The C–H complex (C<sub>Al</sub>–H<sub>i</sub>) in alpha-Al<sub>2</sub>O<sub>3</sub> (charge +1, spin 1/2, about C1 symmetry, nucleus: Al with 6 O at 1.82 to 2.22 Å, 3.23 Å from the atom with the most spin) was studied in PBEsol on HSE06 geometries (remark: this charge is never the stable one; the isotropic part lacks core polarization), where its isotropic ²⁷Al hyperfine coupling a equals 18.1 MHz and its axial ²⁷Al hyperfine coupling b (A∥ = a + 2b) equals 1.43 MHz.